Relaxed structures from a DFT study of these cases:
- an O vacancy with added NH near the interface of amorphous ZrO2 on amorphous Al2O3
- an O vacancy near the interface of amorphous ZrO2 on amorphous Al2O3

They can include metastable forms and reference structures, such as a clean host or a free molecule. Learned potentials proposed many of the starting structures, and made any amorphous part.

A periodic cell (Al52HNO157Zr40, charge +1, net moment 1 μB), relaxed in r2SCAN:
251
Lattice="11 0 0 0 11 0 0 0 23.5601" pbc="T T T"
O 0.71 4.506 0.13
Zr 0.019 6.554 0.147
Al 3.28 7.131 0.08
Zr 4.621 2.25 0.43
Zr 1.111 9.453 0.388
O 9.618 3.082 0.506
O 3.726 5.4 0.541
O 7.092 7.257 0.5
O 2.31 0.135 0.589
Zr 8.133 1.787 0.841
O 10.104 8.277 1.05
Zr 4.472 9.981 1.048
Zr 8.045 8.912 1.075
O 1.68 7.532 1.255
O 4.376 7.763 1.416
O 8.599 10.933 1.438
O 7.43 4.97 1.571
O 0.851 1.928 1.664
O 6.31 9.814 1.76
Zr 5.333 5.782 1.884
O 4.344 1.064 1.997
O 4.993 3.665 2.013
O 10.213 5.851 2.104
Zr 0.011 3.795 2.15
O 0.772 9.764 2.408
O 6.958 1.608 2.606
O 3.339 9.857 2.726
Zr 2.075 0.582 2.777
O 1.624 4.308 3.067
Zr 10.621 8.018 3.07
O 8.488 8.913 3.125
Zr 2.938 7.908 3.233
Zr 8.281 5.301 3.37
O 3.92 6.127 3.37
O 6.646 6.66 3.39
O 9.486 3.554 3.541
Zr 7.397 10.758 3.455
Zr 5.168 2.381 3.593
O 1.228 7.017 3.902
O 3.262 1.624 4.103
O 9.045 0.693 4.232
O 6.956 3.919 4.248
O 9.356 6.909 4.403
O 0.97 0.708 4.484
O 6.036 9.525 4.463
Zr 2.655 4.976 4.615
O 4.41 3.899 4.732
Zr 7.439 7.9 4.893
Zr 8.359 2.491 5.029
O 10.888 8.921 4.983
O 6.467 1.42 5.143
O 3.374 8.344 5.161
Zr 10.39 10.795 5.536
O 1.801 3.371 5.633
O 8.463 9.593 5.666
O 7.46 5.976 5.818
Zr 2.333 1.387 5.989
Zr 5.79 4.737 6.065
Zr 10.869 7.089 6.07
Zr 4.74 9.386 6.117
O 4.159 0.356 6.153
O 10.13 5.087 6.238
O 1.565 5.881 6.181
O 10.021 1.944 6.297
O 4.141 5.915 6.459
O 7.669 3.396 6.74
O 6.457 8.289 6.674
O 1.277 10.84 6.786
O 4.813 3.213 7.248
Zr 0.676 4.092 7.175
Zr 5.724 1.382 7.3
O 1.093 8.064 7.465
O 7.743 0.784 7.613
Zr 8.46 5.194 7.584
Zr 7.753 9.695 7.576
O 9.875 10.43 7.612
Zr 2.843 6.85 7.715
O 9.46 7.175 7.66
O 1.49 2.324 7.885
O 5.743 10.358 7.896
O 6.392 5.161 8.098
O 3.78 8.684 8.078
Zr 9.499 1.609 8.271
O 9.958 3.734 8.441
Zr 0.686 9.85 8.438
O 3.757 0.981 8.621
O 1.521 5.385 8.562
Zr 5.074 4.045 9.163
O 6.047 2.152 9.258
O 4.055 5.967 9.421
O 8.219 8.963 9.381
Zr 4.195 10.209 9.445
O 10.984 0.802 9.518
O 8.564 5.565 9.645
Zr 2.153 1.771 9.729
O 2.106 10.427 9.821
O 3.173 3.584 9.927
Zr 9.522 7.385 9.881
O 8.844 2.195 10.135
O 0.045 8.734 10.063
O 2.222 7.365 10.312
Zr 2.006 5.286 10.525
O 5.968 10.597 10.53
O 0.762 3.62 10.584
Zr 9.6 4.015 10.646
O 6.266 7.892 10.927
Zr 4.319 7.213 11.027
O 5.726 3.804 11.117
O 10.758 5.991 11.055
Zr 5.899 1.546 11.159
O 3.902 1.25 11.288
H 6.867 6.073 11.312
O 3.728 9.124 11.278
Zr 7.65 9.68 11.276
Zr 10.112 0.821 11.467
Zr 1.555 8.999 11.537
O 1.362 1.413 11.705
O 8.799 7.906 11.694
N 6.395 6.778 11.891
O 7.923 0.643 12.011
O 8.278 4.372 12.227
O 3.298 5.915 12.214
O 10.21 2.717 12.307
Al 0.929 3.103 12.331
O 10.911 10.121 12.324
Al 6.61 3.988 12.572
Al 2.858 1.191 12.791
Al 10.878 6.279 12.828
O 1.198 7.48 13.007
O 6.375 2.296 13.136
O 0.829 4.774 13.109
Al 7.773 7.388 13.158
O 7.287 9.161 13.231
O 2.142 10.467 13.306
O 2.32 2.863 13.464
Al 8.063 1.435 13.647
O 9.256 6.295 13.691
O 4.279 0.657 13.841
Al 2.81 6.63 13.81
O 9.753 0.749 13.875
Al 0.321 10.714 14.043
O 6.715 4.841 14.082
O 3.616 8.234 14.071
Al 8.515 4.655 14.203
Al 3.574 10.027 14.364
O 8.643 2.9 14.533
O 4.436 5.989 14.679
O 7.05 0.499 14.777
Al 5.522 1.449 14.801
Al 1.596 4.071 14.769
O 6.87 7.396 14.918
Al 6.954 9.723 14.864
O 0.858 1.232 15.015
Al 10.243 2.166 15.067
O 1.995 5.822 15.223
Al 4.977 7.643 15.177
Al 5.484 4.792 15.335
O 10.858 3.901 15.402
O 5.236 9.541 15.368
O 10.851 9.693 15.403
O 5.227 3.056 15.529
O 8.277 9.236 15.919
O 2.972 10.698 15.897
O 8.469 5.277 16.002
O 2.381 3.164 16.132
Al 2.191 1.303 16.181
Al 8.248 7.387 16.158
O 10.026 7.125 16.395
O 9.698 1.29 16.519
Al 10.271 5.217 16.596
Al 9.382 10.489 16.557
O 5.196 0.909 16.721
Al 0.098 8.504 16.684
O 4.428 7.525 16.86
Al 2.236 6.239 16.969
Al 4.38 10.323 17.038
O 5.92 4.979 17.096
Al 5.502 2.547 17.247
O 1.669 7.929 17.317
O 7.251 2.874 17.534
Al 7.693 4.68 17.529
O 0.728 5.501 17.534
O 7.403 7.241 17.726
O 8.061 0.056 17.832
Al 8.561 1.73 17.763
O 10.39 9.74 17.824
O 2.523 1.518 17.893
Al 2.558 3.368 17.923
O 3.23 5.191 18.007
Al 5.68 7.769 18.04
O 9.592 4.361 18.089
O 5.652 9.546 18.141
O 3.081 10.086 18.361
O 4.427 3.166 18.548
Al 4.925 5.057 18.626
Al 2.206 8.676 18.844
Al 7.041 10.241 18.964
O 1.191 3.542 19.107
Al 0.179 5.049 19.217
O 7.649 5.139 19.267
Al 2.7 0.505 19.43
O 9.144 2.099 19.352
O 5.346 6.668 19.362
Al 10.726 10.388 19.436
Al 8.043 6.958 19.488
O 0.882 0.647 19.729
O 9.776 6.858 19.658
Al 8.835 3.868 19.802
O 7.701 8.833 19.758
O 0.741 9 19.817
O 1.169 6.248 20.134
O 3.083 7.931 20.152
O 6.709 0.463 20.267
O 2.772 2.012 20.436
Al 1.016 2.32 20.383
O 5.333 4.474 20.403
Al 3.988 3.235 20.562
Al 0.059 7.564 20.582
O 9.46 10.804 20.57
Al 8.274 1.314 20.738
O 10.294 4.26 20.733
O 3.75 10.643 20.755
Al 2.713 6.32 21.005
O 7.861 3.081 21.095
Al 5.713 6.096 21.178
O 7.285 6.937 21.209
O 2.984 4.528 21.337
Al 5.274 0.297 21.445
Al 3.963 8.889 21.392
Al 7.247 8.669 21.462
O 5.076 2.244 21.578
O 5.668 9.374 21.694
Al 6.383 3.462 21.872
O 4.321 6.96 21.944
O 0.438 2.401 22.083
O 0.066 8.073 22.29
Al 9.518 10.632 22.327
O 8.444 1.008 22.501
Al 10.334 3.845 22.548
O 6.338 5.07 22.598
O 1.94 6.348 22.642
O 8.408 9.294 22.614
O 9.391 5.492 22.935
O 3.103 8.927 23.041
Al 2.473 4.541 23.103
O 0.051 10.957 23.082
O 5.076 0.358 23.221
O 2.742 2.765 23.426
Al 1.252 1.518 23.49
O 6.572 2.695 23.521
Al 7.721 5.711 23.503

A periodic cell (Al52HNO157Zr40, charge +2), relaxed in HSE06:
251
Lattice="11 0 0 0 11 0 0 0 23.5601" pbc="T T T"
Al 3.283 7.129 0.098
O 0.708 4.504 0.159
Zr 0.018 6.548 0.167
Zr 4.618 2.222 0.432
Zr 1.107 9.453 0.393
O 9.614 3.074 0.525
O 7.123 7.277 0.454
O 2.295 0.136 0.599
O 3.734 5.403 0.563
Zr 8.13 1.789 0.831
O 10.098 8.27 1.059
Zr 8.051 8.903 1.056
Zr 4.473 9.972 1.063
O 1.663 7.548 1.274
O 4.37 7.749 1.445
O 8.57 10.941 1.446
O 7.405 4.999 1.562
O 0.857 1.937 1.68
O 6.311 9.793 1.742
Zr 5.314 5.754 1.911
O 4.355 1.043 2
O 4.984 3.645 2.02
O 10.204 5.84 2.107
Zr 0.015 3.8 2.167
O 0.745 9.795 2.391
O 6.965 1.617 2.625
O 3.312 9.841 2.714
Zr 2.061 0.567 2.765
O 1.599 4.318 3.115
Zr 10.625 8.056 3.072
O 8.494 8.926 3.114
Zr 2.95 7.899 3.24
Zr 8.296 5.331 3.333
O 3.915 6.112 3.385
O 6.664 6.674 3.39
Zr 7.422 10.758 3.398
O 9.48 3.579 3.545
Zr 5.162 2.366 3.594
O 1.222 7.081 3.917
O 3.264 1.591 4.101
O 6.975 3.962 4.236
O 9.011 0.708 4.254
O 9.367 6.931 4.396
O 0.96 0.712 4.471
O 6.075 9.581 4.465
Zr 2.687 4.95 4.627
O 4.431 3.885 4.731
Zr 7.46 7.922 4.883
Zr 8.341 2.521 5.012
O 10.882 8.953 4.978
O 3.445 8.351 5.149
O 6.426 1.516 5.198
Zr 10.378 10.817 5.528
O 1.82 3.371 5.665
O 8.488 9.597 5.683
O 7.47 6.022 5.826
Zr 2.311 1.384 5.949
Zr 5.84 4.728 6.04
Zr 10.906 7.127 6.055
Zr 4.777 9.424 6.1
O 4.128 0.377 6.233
O 1.594 5.894 6.154
O 10.018 1.96 6.287
O 10.179 5.156 6.285
O 4.161 5.888 6.449
O 7.721 3.473 6.709
O 6.483 8.336 6.662
O 1.262 10.86 6.778
O 4.861 3.247 7.245
Zr 0.704 4.109 7.183
Zr 5.731 1.406 7.322
O 1.121 8.081 7.441
O 7.761 0.812 7.628
Zr 8.487 5.255 7.556
Zr 2.879 6.858 7.646
Zr 7.781 9.723 7.564
O 9.886 10.467 7.594
O 9.462 7.256 7.677
O 1.508 2.32 7.916
O 5.774 10.371 7.901
O 3.803 8.684 8.024
O 6.422 5.209 8.074
Zr 9.525 1.634 8.245
O 9.986 3.743 8.428
Zr 0.69 9.866 8.417
O 1.546 5.419 8.531
O 3.876 1.018 8.758
Zr 5.104 4.127 9.118
O 6.118 2.255 9.225
O 4.049 6.019 9.415
O 8.301 9.133 9.448
Zr 4.186 10.165 9.405
O 10.949 0.747 9.528
O 8.615 5.6 9.608
Zr 2.208 1.812 9.749
O 2.124 10.445 9.772
O 3.193 3.622 9.866
Zr 9.536 7.424 9.882
O 0.064 8.743 10.05
O 8.938 2.199 10.149
O 2.215 7.373 10.352
Zr 2.028 5.308 10.476
O 0.796 3.659 10.599
Zr 9.639 4.059 10.607
O 5.892 10.63 10.581
O 6.224 7.881 10.91
O 10.757 6.023 11.049
Zr 5.753 1.614 11.061
O 5.686 3.885 11.084
Zr 4.274 7.215 11.053
H 6.809 6.072 11.278
O 3.716 9.133 11.255
Zr 7.52 9.605 11.286
O 3.819 1.386 11.36
Zr 10.214 0.917 11.47
Zr 1.552 9.008 11.535
O 1.354 1.456 11.716
O 8.749 7.909 11.679
O 8.194 0.407 11.914
N 6.357 6.784 11.857
O 8.342 4.44 12.157
O 3.27 5.905 12.211
O 10.239 2.744 12.302
O 10.947 10.163 12.285
Al 0.946 3.166 12.355
Al 6.703 3.962 12.461
O 6.61 2.227 12.822
Al 10.872 6.296 12.83
Al 2.826 1.222 12.861
O 1.186 7.505 13.008
O 0.808 4.803 13.149
Al 7.743 7.339 13.152
O 7.19 9.098 13.214
O 2.143 10.476 13.324
O 2.287 2.882 13.512
Al 8.092 1.389 13.56
O 9.241 6.299 13.692
Al 2.795 6.61 13.818
O 4.276 0.66 13.862
O 9.791 0.766 13.86
O 6.719 4.777 14.004
Al 0.32 10.704 14.048
O 3.62 8.214 14.073
Al 8.521 4.637 14.194
Al 3.568 10.012 14.378
O 8.647 2.877 14.476
O 7.035 0.47 14.688
O 4.442 5.955 14.67
Al 1.573 4.069 14.816
Al 6.941 9.686 14.847
O 6.86 7.36 14.913
O 0.855 1.212 15.042
Al 5.471 1.276 14.98
Al 10.229 2.151 15.07
O 1.994 5.816 15.245
Al 4.973 7.608 15.179
Al 5.494 4.728 15.271
O 10.839 3.883 15.425
O 5.23 9.548 15.369
O 10.835 9.673 15.397
O 5.281 2.976 15.47
O 8.265 9.216 15.898
O 2.988 10.701 15.915
O 8.45 5.252 15.991
Al 2.172 1.292 16.213
O 2.377 3.15 16.162
Al 8.238 7.361 16.151
O 10.01 7.108 16.398
O 9.661 1.265 16.504
Al 10.247 5.199 16.614
Al 9.368 10.466 16.558
Al 0.084 8.488 16.687
O 5.199 0.897 16.78
O 4.444 7.524 16.857
Al 2.202 6.219 16.994
O 5.887 4.888 17.067
Al 4.356 10.291 17.083
Al 5.506 2.591 17.244
O 1.653 7.913 17.331
O 7.254 2.85 17.536
Al 7.679 4.657 17.527
O 0.698 5.489 17.555
O 7.394 7.205 17.717
O 8.049 0.027 17.833
Al 8.55 1.701 17.769
O 10.388 9.734 17.82
O 2.507 1.5 17.917
Al 2.548 3.352 17.953
O 3.207 5.184 18.023
Al 5.684 7.756 18.044
O 9.563 4.345 18.09
O 5.643 9.53 18.157
O 3.056 10.066 18.382
O 4.409 3.158 18.541
Al 4.902 5.039 18.622
Al 2.179 8.656 18.867
Al 7.036 10.222 18.98
O 1.174 3.534 19.125
Al 0.157 5.041 19.244
O 7.622 5.114 19.262
O 9.132 2.077 19.353
O 5.336 6.646 19.352
Al 10.714 10.378 19.439
Al 2.684 0.491 19.453
Al 8.032 6.927 19.49
O 9.766 6.816 19.674
O 0.87 0.633 19.755
Al 8.815 3.845 19.8
O 7.691 8.804 19.755
O 0.706 8.977 19.823
O 1.153 6.231 20.165
O 3.057 7.921 20.178
O 6.7 0.442 20.28
O 2.76 2.007 20.443
Al 1.003 2.313 20.399
O 5.302 4.463 20.403
Al 3.966 3.233 20.594
Al 0.039 7.543 20.601
O 9.444 10.791 20.567
Al 8.261 1.3 20.74
O 10.27 4.227 20.743
O 3.738 10.63 20.765
Al 2.699 6.311 21.034
O 7.831 3.056 21.08
Al 5.699 6.079 21.172
O 7.273 6.92 21.204
O 2.97 4.523 21.369
Al 3.955 8.876 21.405
Al 5.263 0.274 21.452
Al 7.239 8.65 21.464
O 5.056 2.237 21.602
O 5.661 9.36 21.686
Al 6.371 3.445 21.877
O 4.313 6.949 21.949
O 0.444 2.403 22.105
O 0.062 8.049 22.308
Al 9.518 10.631 22.321
O 8.458 1.014 22.505
Al 10.333 3.841 22.566
O 6.34 5.055 22.585
O 8.399 9.303 22.608
O 1.937 6.343 22.678
O 9.399 5.485 22.948
Al 2.474 4.539 23.133
O 3.111 8.923 23.066
O 0.048 10.94 23.084
O 5.055 0.337 23.225
Al 1.251 1.525 23.507
O 6.562 2.677 23.529
O 2.752 2.765 23.453
Al 7.716 5.715 23.483

A periodic cell (Al52HNO157Zr40, charge +1, net moment 1 μB), relaxed in HSE06:
251
Lattice="11 0 0 0 11 0 0 0 23.5601" pbc="T T T"
O 0.722 4.512 0.122
Zr 0.015 6.532 0.205
Zr 1.132 9.482 0.305
Zr 4.625 2.236 0.437
O 2.321 0.152 0.496
O 9.615 3.064 0.523
O 3.864 5.374 0.506
O 6.96 7.184 0.497
Zr 8.104 1.791 0.79
O 9.844 8.11 1.036
Zr 7.923 8.843 1.035
Zr 4.416 10.006 1.035
O 1.341 7.656 1.448
O 4.315 7.739 1.447
O 8.484 10.912 1.371
O 0.869 1.932 1.635
O 7.44 4.956 1.582
O 6.217 9.759 1.769
Zr 5.405 5.739 1.92
O 4.314 1.028 1.988
O 4.998 3.628 2.035
O 10.202 5.711 2.082
Zr 10.994 3.776 2.168
O 0.569 9.972 2.223
O 6.942 1.625 2.574
O 3.159 9.809 2.628
Zr 2.015 0.587 2.747
Zr 10.662 8.192 2.928
O 1.642 4.296 3.038
O 8.474 8.982 3.092
Zr 2.997 7.871 3.247
O 6.711 6.699 3.35
Zr 7.413 10.778 3.338
Zr 8.354 5.352 3.365
O 3.955 6.09 3.38
Zr 5.173 2.337 3.608
O 9.525 3.58 3.616
O 1.233 7.08 3.942
O 3.295 1.537 4.123
O 7.001 3.962 4.212
O 8.967 0.676 4.291
O 9.473 6.986 4.303
O 0.949 0.744 4.442
O 6.144 9.667 4.505
Zr 2.726 4.862 4.568
O 4.458 3.861 4.728
O 0.004 9.056 4.809
Zr 7.529 7.968 4.869
Zr 8.354 2.516 5.051
O 3.523 8.416 5.082
O 6.423 1.574 5.213
Zr 10.386 10.817 5.545
O 1.762 3.354 5.622
O 7.596 6.031 5.699
Zr 0.167 7.166 5.765
O 8.633 9.469 5.761
Zr 2.32 1.384 5.959
Zr 5.921 4.755 5.974
O 1.742 5.864 6.093
Zr 4.827 9.457 6.16
O 10.064 1.96 6.279
O 4.143 0.421 6.399
O 10.289 5.438 6.47
O 4.263 5.918 6.46
O 6.492 8.321 6.624
O 7.814 3.563 6.695
O 1.283 10.845 6.738
O 4.968 3.296 7.195
Zr 0.765 4.13 7.217
Zr 5.83 1.415 7.395
O 1.089 8.044 7.361
O 7.83 0.77 7.554
Zr 8.522 5.372 7.578
Zr 2.95 6.858 7.631
O 9.964 10.455 7.614
Zr 7.891 9.542 7.657
O 1.684 2.331 7.909
O 8.965 7.524 7.936
O 3.777 8.717 7.946
O 6.478 5.36 7.962
O 5.873 10.343 7.967
Zr 9.557 1.594 8.238
O 10.08 3.723 8.419
Zr 0.778 9.842 8.416
O 1.64 5.412 8.512
Zr 5.183 4.267 8.996
O 4.19 1.088 9.096
O 6.291 2.457 9.142
O 4.106 6.072 9.396
O 0.053 0.758 9.508
Zr 4.36 10.054 9.5
O 8.648 5.557 9.615
O 8.444 9.465 9.652
O 2.259 10.511 9.655
Zr 2.211 1.758 9.811
O 3.333 3.619 9.782
Zr 9.455 7.489 9.958
O 0.098 8.72 10.035
O 8.983 2.162 10.103
O 5.778 8.51 10.198
O 2.272 7.362 10.331
Zr 2.2 5.269 10.461
O 0.917 3.65 10.64
Zr 9.664 4.034 10.598
Zr 5.406 1.849 10.843
O 5.779 10.926 10.85
O 5.699 4.017 11.033
Zr 4.358 7.335 11.029
O 10.679 6.039 11.089
H 6.714 6.121 11.339
Zr 7.283 9.639 11.275
Zr 10.188 0.823 11.434
O 3.592 9.174 11.389
O 3.573 1.635 11.486
O 8.422 7.828 11.625
Zr 1.52 8.913 11.603
O 1.238 1.368 11.79
O 8.216 0.376 11.967
N 6.232 6.632 12.087
O 10.198 2.697 12.237
O 8.333 4.378 12.172
O 3.286 5.9 12.186
O 10.92 10.07 12.313
Al 0.894 3.131 12.38
Al 6.674 3.991 12.439
O 6.389 2.236 12.839
Al 10.829 6.244 12.852
Al 2.685 1.181 12.951
O 1.164 7.443 13.024
O 0.714 4.751 13.207
Al 7.631 7.321 13.209
O 7.055 9.088 13.243
O 2.089 10.436 13.434
Al 8.148 1.341 13.51
O 2.198 2.855 13.573
O 9.182 6.3 13.699
O 4.224 0.636 13.815
Al 2.813 6.564 13.808
O 9.82 0.742 13.876
O 6.683 4.657 14.055
O 3.594 8.187 14.107
Al 0.3 10.662 14.073
Al 8.494 4.603 14.192
Al 5.579 1.574 14.343
O 8.642 2.833 14.434
Al 3.58 10.007 14.441
O 6.984 0.524 14.638
O 4.426 5.89 14.644
Al 1.519 4.064 14.846
O 6.813 7.279 14.94
Al 6.86 9.758 14.857
O 0.841 1.179 15.099
Al 10.219 2.118 15.095
O 1.979 5.807 15.245
Al 4.942 7.559 15.184
Al 5.445 4.658 15.308
O 5.196 9.5 15.426
O 10.79 9.64 15.42
O 5.23 2.859 15.517
O 10.806 3.846 15.483
O 8.201 9.215 15.866
O 8.442 5.207 15.993
O 3.052 10.774 15.962
Al 8.198 7.354 16.135
Al 2.171 1.315 16.238
O 2.364 3.169 16.179
O 9.961 7.099 16.414
O 9.614 1.233 16.502
Al 10.228 5.192 16.636
Al 9.331 10.432 16.564
Al 0.048 8.464 16.71
O 4.341 7.376 16.839
Al 2.233 6.24 16.988
O 5.854 4.895 17.061
Al 4.334 10.316 17.186
Al 5.489 2.429 17.297
O 1.622 7.918 17.348
O 5.276 0.757 17.389
O 7.232 2.858 17.538
Al 7.636 4.663 17.526
O 0.691 5.521 17.561
O 7.354 7.158 17.698
Al 8.494 1.669 17.755
O 10.351 9.71 17.837
O 8.014 10.991 17.815
O 2.439 1.528 17.944
Al 2.512 3.371 17.967
Al 5.612 7.634 18.002
O 9.561 4.369 18.125
O 3.163 5.176 18.06
O 5.537 9.362 18.199
O 2.97 10.068 18.413
O 4.371 3.161 18.546
Al 4.864 4.974 18.611
Al 2.117 8.656 18.888
Al 6.895 10.235 18.895
O 1.14 3.556 19.138
Al 0.121 5.06 19.248
O 9.126 2.044 19.324
O 7.602 5.117 19.27
O 5.29 6.574 19.341
Al 10.669 10.374 19.45
Al 2.643 0.51 19.454
Al 8.024 6.953 19.457
O 9.752 6.829 19.678
O 7.675 8.845 19.678
O 0.824 0.632 19.764
Al 8.792 3.821 19.78
O 0.662 8.976 19.859
O 1.102 6.219 20.25
O 3.018 7.917 20.188
O 6.67 0.419 20.267
Al 0.95 2.318 20.387
O 5.297 4.415 20.415
O 2.707 2.014 20.465
Al 3.928 3.224 20.595
Al -0.001 7.549 20.643
O 9.413 10.766 20.592
Al 8.239 1.261 20.704
O 10.232 4.207 20.748
O 3.707 10.651 20.77
O 7.791 3.009 21.024
Al 2.677 6.314 21.044
Al 5.747 6.049 21.111
O 7.262 6.971 21.152
Al 5.246 0.293 21.441
O 2.956 4.543 21.377
Al 7.217 8.702 21.369
Al 3.946 8.91 21.352
O 5.019 2.222 21.602
O 5.636 9.376 21.653
Al 6.347 3.435 21.823
O 4.371 6.941 21.889
O 0.429 2.403 22.102
Al 9.46 10.611 22.348
O 0.079 8.063 22.35
O 8.422 1.014 22.484
O 6.409 5.046 22.518
Al 10.331 3.847 22.562
O 8.323 9.282 22.605
O 2.022 6.403 22.772
O 9.393 5.488 22.946
O 3.152 8.893 23.048
Al 2.502 4.558 23.149
O 0.018 10.924 23.051
O 5.088 0.345 23.226
Al 1.276 1.549 23.469
O 6.55 2.701 23.498
O 2.765 2.787 23.451
Al 7.72 5.681 23.504
Al 3.537 7.088 23.518
